| compound | system | functional | remark | O 1s binding energy shift in the initial-state approximation, relative to the O mean in the pristine film [eV] | initial-state oxygen 1s core-electron binding energy minus that of the same atom without the defect [eV] |
|---|---|---|---|---|---|
| InGaZnO<sub>4</sub> (amorphous) | O atom (bonded to 1 In and 3 Zn; 3.35 Å from the defect) at interstitial H (charge +1; as a hydroxyl; nearest metals Zn at 2.3 Å, Zn at 2.4 Å, Zn at 2.5 Å, In at 2.5 Å and In at 2.7 Å) | DFT (r2SCAN) | not checked against measurements; a learned potential made the glass; without the cell's charged background, about 0.2 eV higher per unit of positive charge; with the core hole its sign may differ | 0.17 | 0.13 |